Computed values

With ωB97M-V//ωB97X-D3(BJ), we obtain for gaseous AlH(NHtBu) (name: (tert-butylamido)hydridoaluminium) an Al 3p character of the added electron's orbital in the geometry-optimised anion of 49 %, an Al 3s character of the added electron's orbital in the geometry-optimised anion of 33 %, a H 1s character of the added electron's orbital in the geometry-optimised anion of 10 % and an excess-electron orbital RMS radius (optimised anion) of 2.0 Å.
Calculations on gaseous Al(PH3) (name: (phosphine)aluminium) with ωB97M-V//ωB97X-D3(BJ) yield an Al 3p character of the added electron's orbital in the geometry-optimised anion of 78 %, a H 1s character of the added electron's orbital in the geometry-optimised anion of 11 %, a P 3p character of the added electron's orbital in the geometry-optimised anion of 7 %, a fraction of the relaxed anion's excess-electron orbital outside the occupied free-atom shells of 4 % and an excess-electron orbital RMS radius (optimised anion) of 2.5 Å.
Calculations on gaseous AlH2(OMe) (name: dihydrido(methoxo)aluminium) with ωB97M-V//ωB97X-D3(BJ) yield an Al 3p character of the added electron's orbital in the geometry-optimised anion of 67 %, an Al 3s character of the added electron's orbital in the geometry-optimised anion of 14 %, a H 1s character of the added electron's orbital in the geometry-optimised anion of 7 %, an O 2p character of the added electron's orbital in the geometry-optimised anion of 5 %, a fraction of the relaxed anion's excess-electron orbital outside the occupied free-atom shells of 7 % and an excess-electron orbital RMS radius (optimised anion) of 2.3 Å.
Calculations on gaseous AlH2(NEtMe) (name: (ethylmethylamido)dihydridoaluminium) with ωB97M-V//ωB97X-D3(BJ) (remark: the ion is at best metastable) yield an Al 3p character of the added electron's orbital in the geometry-optimised anion of 68 %, an Al 3s character of the added electron's orbital in the geometry-optimised anion of 12 %, a N 2p character of the added electron's orbital in the geometry-optimised anion of 8 %, a H 1s character of the added electron's orbital in the geometry-optimised anion of 7 %, a fraction of the relaxed anion's excess-electron orbital outside the occupied free-atom shells of 6 % and an excess-electron orbital RMS radius (optimised anion) of 2.5 Å.
Calculations on gaseous Al(vinyl)3 (name: trivinylaluminium) with ωB97M-V//ωB97X-D3(BJ) yield an Al 3p character of the added electron's orbital in the geometry-optimised anion of 55 %, a C 2p character of the added electron's orbital in the geometry-optimised anion of 23 %, an Al 3s character of the added electron's orbital in the geometry-optimised anion of 12 %, a fraction of the relaxed anion's excess-electron orbital outside the occupied free-atom shells of 8 % and an excess-electron orbital RMS radius (optimised anion) of 2.5 Å.